Cs2PdSe2 (Immm) / PBEsol / bulk modulus 29 GPa
ordered ZnTe0.5Se0.5 (Cm), (001) biaxial strain, ε = +0.8% / r²SCAN (remark: without LO-TO splitting) / top optical phonon 233 cm⁻¹
PdNi2Ga (P4/mmm), (110) biaxial strain, ε = +1.6% / PBEsol / volume 12.4 Å³ per atom
CuAlSe2 (P42/m) / PBEsol (remark: doubtful) / mean lattice thermal conductivity at 300 K 1.032 W/(m K) / lattice thermal conductivity across the c axis at 300 K 0.624 W/(m K) / lattice thermal conductivity along the c axis at 300 K 1.846 W/(m K) / mean lattice thermal conductivity at 300 K with a single isotope of each element 1.036 W/(m K)
Zn2Sn2S3Se (R3m) / r²SCAN (remark: doubtful: it relaxed to a cell whose proportions differ from the given one's by over 8%) / volume 26.9 Å³ per atom
ScGaN2 (P3m1), -3% uniaxial strain along [1-100] / PBEsol on HSE06 bands+SOC / electron mobility at 300 K (mean over directions) 855.9 cm²/(V s) / electron mobility at 300 K (along the stress) 1013 cm²/(V s) / electron mobility at 300 K (across the stress, on average) 777.4 cm²/(V s) / hole mobility at 300 K (mean over directions) 29.78 cm²/(V s) / hole mobility at 300 K (along the stress) 63.55 cm²/(V s) / hole mobility at 300 K (across the stress, on average) 12.89 cm²/(V s)
zinc-blende gallium(III) arsenide (F-43m), +1.5% axial strain in the [001] direction / BLYP / energy relative to the unstrained cell 1.102 meV/atom / uniaxial stress, positive in tension 0.958 GPa
In2GaP2As (C2) / PBEsol / volume 24.3 Å³ per atom
ordered Rb2S0.5Se0.5 (P4/mmm), (001) biaxial strain, ε = -0.5% / GAM / lowest optical phonon at the zone centre (negative if imaginary) 51.12 cm⁻¹ / mean electronic relative permittivity 3.276 / long-wavelength refractive index (mean over directions) 1.810 / birefringence (extraordinary less ordinary index) 0.001
ordered PtPdTe3Se0.5S0.5 (Cm) / revTPSS / density of states within about 0.4 eV of the Fermi level 0.439 states/eV per atom
Li5AuO2Te (P4/mmm) / PBEsol / calculated band gap 1.19 eV
chalcopyrite copper indium selenide / N12 / lowest optical phonon at the zone centre (negative if imaginary) 61.49 cm⁻¹